interstitial O2 in an amorphous In–Ga–Zn oxide with atomic ratio In:Ga:Zn = 3:1:2, at a site beside a void where it rests at charge 0 as a triplet O2 molecule, with O bonded to Zn at 2.48 Å, and O bonded to In at 2.46 Å, Fermi level at the conduction band minimum, against O2 gas / HISS (remark: a learned potential made the glass; not checked against measurements, and a related check on crystals missed; without dispersion; one site in one model) / formation energy at charge 0 1.88 eV / formation energy at charge -1 0.45 eV / formation energy at charge -2 -0.63 eV
low-density amorphous InGaZnO4 (4.75 g/cm³) containing one interstitial O2 molecule, at a site beside a void where it rests at charge 0 as a triplet O2 molecule, with O bonded to no metal, and O bonded to no metal, Fermi level at the conduction band minimum, against O2 gas / HSE06 (relaxed in HSE06) (remark: a learned potential made the glass; not checked against measurements, and a related check on crystals missed; without dispersion; one site in one model; includes a lasting rearrangement of the glass) / formation energy at charge -2 -0.47 eV